Simulation summary

At the r²SCAN level, YZn10Al2 (Fmmm) shows an electrical resistivity at 300 K of 17.9 uOhm cm.